DFT (PBEsol) predicts that hydrogen on the nitrogen site (HN) in antiperovskite tetramanganese nitride (1 in 7) (remark: doubtful: two programs disagree under PBEsol) has a net spin magnetisation per cell of 5.714 Bohr magnetons and a maximum local spin moment of 3.079 Bohr magnetons.